Ti5Si3 in contact with InAlP2(001) / r2SCAN with HSE06 band edges (remark: this method failed a lab check: a barrier's change between two contacts on one III–V crystal; this method failed a lab check: a barrier's change between two nitrides or other such compounds on Si or Ge) / n-SBH 1.24 eV / p-SBH 0.990 eV